Formula; Theory; Remark; Harmonic heat capacity (500 K) [J/(g K)]; Harmonic heat capacity (600 K) [J/(g K)]
amorphous silicon zirconium boron oxynitride (Zr/(Si+Zr+B) = 0.23, B/(Si+Zr+B) = 0.21, N/(N+O) = 0.4); r2SCAN+rVV10; a learned potential made the glass; 0.805; 0.858